formula; symmetry; theory; result; expt.
Sc2Zr8O19; P-4m2, tetragonal; r²SCAN; "n (E ⊥ c) 2.270; refractive index n_c (E ∥ c) 2.175"; -
Na5Nd4Ge4O16F; I-4, tetragonal; r²SCAN; "n (E ⊥ c) 1.776; refractive index n_c (E ∥ c) 1.803"; -
Pb4SeBr6; Imm2; r²SCAN; "refractive index n_a (E ∥ a) 2.550; n_b 2.453; refractive index n_c (E ∥ c) 2.438"; -
Au3P11; Cm; r²SCAN; "n_b 3.704; refractive index n_a (E ∥ a) 3.731; refractive index with the optical electric field parallel to the z axis 3.762"; -
Pb3Ga3Ge2SbO14; P321, trigonal; r²SCAN; "n (E ⊥ c) 2.033; refractive index n_c (E ∥ c) 2.020"; -
RbB3O5 (rubidium triborate); P2_12_12_1, orthorhombic; r²SCAN; "refractive index n_a (E ∥ a) 1.471; n_b 1.558; refractive index n_c (E ∥ c) 1.556"; -
gamma-Zr(H2PO4)(PO4)·2H2O; -; r²SCAN and r²SCAN+rVV10; "refractive index for light polarized at θ = 1° from z and φ = 0° from x 1.556; n_b 1.572; refractive index for light polarized at θ = 89° from z and φ = 180° from x 1.617"; -
Li6Si2O7 (hexalithium disilicate); P-42_1m, tetragonal; r²SCAN; "n (E ⊥ c) 1.599; refractive index n_c (E ∥ c) 1.606"; -
SrAl2O4; P6122; r²SCAN; "n (E ⊥ c) 1.663; refractive index n_c (E ∥ c) 1.660"; SrAl2O4 (P21): refractive index = 1.649 (at 589 nm, least principal value)
P-phase copper(I) tetrathiomolybdate; -; r²SCAN and r²SCAN+rVV10; "n (E ⊥ c) 2.687; refractive index n_c (E ∥ c) 2.170"; -
CdSiAsP; Cc; r²SCAN; "refractive index for light polarized at θ = 17° from z and φ = 180° from x 3.201; n_b 3.246; refractive index for light polarized at θ = 73° from z and φ = 0° from x 3.250"; -
Sr(OH)Cl (strontium hydroxide chloride); P6_3mc, hexagonal; r²SCAN; "n (E ⊥ c) 1.630; refractive index n_c (E ∥ c) 1.611"; -
LiCaPO4 (lithium calcium orthophosphate); P31c, trigonal; r²SCAN; "n (E ⊥ c) 1.632; refractive index n_c (E ∥ c) 1.637"; -
ZnBeTe2; Pmn2_1, orthorhombic; r²SCAN and r²SCAN+rVV10; "refractive index n_a (E ∥ a) 2.702; n_b 2.737; refractive index n_c (E ∥ c) 2.708"; -
Ag2HgGeS4; Pc, monoclinic; r²SCAN; "refractive index for light polarized at θ = 5° from z and φ = 0° from x 2.679; n_b 2.699; refractive index for light polarized at θ = 85° from z and φ = 180° from x 2.748"; -
HgZn2Te3; Cc, monoclinic; r²SCAN and r²SCAN+rVV10; "refractive index for light polarized at θ = 39° from z and φ = 180° from x 3.030; n_b 3.049; refractive index for light polarized at θ = 51° from z and φ = 0° from x 3.069"; -
Li2ZnSnSe4; Pc; r²SCAN; "refractive index for light polarized at θ = 1° from z and φ = 0° from x 2.282; n_b 2.341; refractive index n_a (E ∥ a) 2.342"; -
AgAlGeTe4; I-4, tetragonal; r²SCAN and r²SCAN+rVV10; "n (E ⊥ c) 3.177; refractive index n_c (E ∥ c) 3.220"; -
In3GaO6; Cmc2_1, orthorhombic; r²SCAN; "refractive index n_a (E ∥ a) 2.105; n_b 2.086; refractive index n_c (E ∥ c) 2.127"; -
Ba4BiSbO; I4mm, tetragonal; r²SCAN; "n (E ⊥ c) 2.923; refractive index n_c (E ∥ c) 2.829"; -
BaAg2GeSeS3; P1, triclinic; r²SCAN and r²SCAN+rVV10; "refractive index for light polarized at θ = 86° from z and φ = −135° from x 2.388; refractive index for light polarized at θ = 53° from z and φ = 132° from x 2.533; refractive index for light polarized at θ = 37° from z and φ = −40° from x 2.600"; -
LiZn(CO3)(OH); Pmn2_1, orthorhombic; r²SCAN; "refractive index n_a (E ∥ a) 1.506; n_b 1.660; refractive index n_c (E ∥ c) 1.577"; -
BaI2; P-62m; r²SCAN and r²SCAN+rVV10; "n (E ⊥ c) 2.046; refractive index n_c (E ∥ c) 2.014"; -
SbP3O9; C2221; r²SCAN; "refractive index n_a (E ∥ a) 1.714; n_b 1.738; refractive index n_c (E ∥ c) 1.741"; -
Ba4SnTe5; I4; r²SCAN; "n (E ⊥ c) 2.588; refractive index n_c (E ∥ c) 2.524"; -
NaInBr4; P2_12_12_1, orthorhombic; r²SCAN and r²SCAN+rVV10; "refractive index n_a (E ∥ a) 1.812; n_b 1.805; refractive index n_c (E ∥ c) 1.787"; -
NaB(OH)4 (sodium tetrahydroxoborate); P2_12_12_1, orthorhombic; r²SCAN; "refractive index n_a (E ∥ a) 1.495; n_b 1.523; refractive index n_c (E ∥ c) 1.512"; NaB(OH)4 (P-1): refractive index = 1.473 (at 589 nm, middle principal value)
Rb2TiF6 (rubidium hexafluorotitanate(IV)); P6_3mc, hexagonal; r²SCAN; "n (E ⊥ c) 1.489; refractive index n_c (E ∥ c) 1.473"; -
InSbS; Cm, monoclinic; r²SCAN; "refractive index for light polarized at θ = 9° from z and φ = 180° from x 2.957; n_b 3.262; refractive index for light polarized at θ = 81° from z and φ = 0° from x 3.448"; -
P2TeSe6; R3, rhombohedral; r²SCAN; "n (E ⊥ c) 3.448; refractive index n_c (E ∥ c) 2.662"; -
LaMg2VN4; Pmn2_1, orthorhombic; r²SCAN; "refractive index n_a (E ∥ a) 2.526; n_b 2.341; refractive index n_c (E ∥ c) 2.428"; -
Zn2TeSe; P3m1; r²SCAN and r²SCAN+rVV10; "n (E ⊥ c) 2.648; refractive index n_c (E ∥ c) 2.681"; -